Computed values

r2SCAN run on amorphous InGaZnO₄, Zn atom (bonded to 4 O; 2.95 Å from the defect) at an O vacancy holding one H (charge +1; as H on metal; the missing O was bonded to 1 In, 1 Ga and 1 Zn; nearest metals Ga at 1.8 Å, Zn at 2.1 Å, In at 2.4 Å, Zn at 3.0 Å and Ga at 3.5 Å) (remark: not checked against measurements; a learned potential made the glass; includes a lasting rearrangement of the glass; without the cell's charged background, about 0.2 eV higher per unit of positive charge; with the core hole its sign may differ) finished: Zn 1s binding energy shift in the initial-state approximation, relative to the Zn mean in the pristine film = 0.37 eV, defect-induced initial-state shift in the Zn 1s binding energy of the same atom = -0.07 eV